DFT results

At the SevenNet-l3i5 (machine-learned potential) level, the (11-20) surface of Ir2InO6 (space group P-31m) (7.7 Å film) (remark: doubtful: the cells may differ in a second way, such as a distortion that only some of them made, so their differences needn't come from the stated change) shows a surface formation energy of 1.20 J/m2.

At the GGA-PBEsol level, the (110) facet of PdAgZn2 (space group Fm-3m) (8.7 Å film) shows a surface formation energy of 1.20 J/m2.

According to r2SCAN meta-GGA, the (100) facet of Cs3AuGe4 (space group Pmmn) (17.8 Å film) has a surface formation energy of 0.30 J/m2.

At the GGA-PBEsol level, the (11-20) facet of CsAgTeCl6 (space group P312) (3.5 Å film) shows a surface formation energy of 0.20 J/m2.

At the PET-MAD-S 1.6 (machine-learned potential) level, the (010) facet of Pb3SnS4 (space group P21/m) (4.1 Å film) shows a surface formation energy of 0.19 J/m2.

At the SOGGA level, the (100) facet of KGeF3 (space group P21/m) (13.5 Å film) (remark: doubtful: it includes the strain energy of another functional's geometry) shows a surface formation energy of 0.13 J/m2.

According to DFT-LDA, the (11-20) facet of RuCo2Ag (space group P3m1) (5.3 Å film) (remark: doubtful: it includes the strain energy of another functional's geometry) has a surface formation energy of 2.68 J/m2.

At the HISS level, the (10-11) facet of CaMg3 (space group P63/mmc) (11.8 Å film) (remark: doubtful: it includes the strain energy of another functional's geometry) shows a surface formation energy of 0.67 J/m2.

At the PET-MAD-S 1.6+D3(BJ) (machine-learned potential) level, the (100) facet of ordered Ga0.6Al0.4P (space group Imm2) (7.7 Å film) shows a surface formation energy of 1.08 J/m2.

At the optB88-vdW level, the (10-10) facet of Rb2AuCl (space group R-3m) (6.8 Å film) (remark: doubtful: it includes the strain energy of another functional's geometry) shows a surface formation energy of 0.38 J/m2.

According to r2SCAN meta-GGA, the (001) facet of Mg5Ga2 (pentamagnesium digallide) (space group C2/c) (9.1 Å film) (remark: doubtful: it includes the strain energy of another functional's geometry) has a surface formation energy of 0.76 J/m2.

At the HSE06 hybrid DFT level, the (100) facet of AuCu2In4 (space group C2/m) (7.1 Å film) (remark: doubtful: it includes the strain energy of another functional's geometry) shows a surface formation energy of 0.81 J/m2.